First-principles data

When the (110) surface of half-Heusler MnNiSb (F-43m) is calculated with learned potential, on a structure that it relaxed and DFT didn't, the machine-learning force field (MLFF) adsorption energy ΔE_ads of C at a geometry relaxed only with the MLFF is 2.96 eV, the machine-learning force field (MLFF) adsorption energy ΔE_ads of O at a geometry relaxed only with the MLFF is -0.15 eV and the adsorption energy of C relative to that of O from a machine-learned potential, on a structure relaxed with that potential rather than DFT is 3.10 eV.